When the gas-phase oxidative addition of H2O to MoBr4 to form MoH(OH)Br4 is calculated with CCSD(T)//ωB97X-D3(BJ) (remark: the same calculation in ωB97M-V missed its lab check on activation energies; its basis overbinds saddles with such heavy atoms, so the barrier is probably too low), the enthalpy barrier at 298 K with respect to the free reactants on the triplet potential energy surface is 265.1 kJ mol⁻¹.